Calculated properties

Formula, Space group, Method, Remark, Energy of mixing from Ir2CdAl and Ir2CdGa in the P4/mmm structure [meV/atom]
Ir6Cd3Al2Ga, "Cmmm, no. 65", DFT (LDA), doubtful: it includes the strain energy of another functional's geometry, 0.323